Calculated properties

r2SCAN-L run on GeSi2C3 (space group P3m1) finished: formation energy from the elements = -0.07 eV per atom